First-principles data

formula & case & method & distance from the In solute to the nearest Mo atom [Å] & atoms-in-molecules (AIM) charge of the In solute atom [e] & In solute Voronoi volume [Å3] \\
\hline
In at the Σ9 (114)[1-10] symmetric tilt grain boundary in bcc Mo & most stable site, one solute atom per 0.84 nm² & r2SCAN & 2.82 & 0.14 & 20.3 \\